DFT results

monoclinic HfO$_{2}$ (P2$_{1}$/c, #14), $\mathrm{Sn_{Hf}}$–$\mathrm{Sr_{Hf}}$ center, charge -1, spin 1/2, about C1 symmetry, nucleus: Hf with 7 O at 1.98 to 2.33 Å, 2.19 Å from the atom with the most spin by r²SCAN on HSE06 geometries (remark: this charge is never the stable one; the isotropic part lacks core polarization) -> isotropic component of the ¹⁷⁷Hf hyperfine tensor -20.3 MHz, ¹⁷⁷Hf dipolar HFC A$_{dip}$ (A∥ = A$_{iso}$ + 2A_dip) -0.81 MHz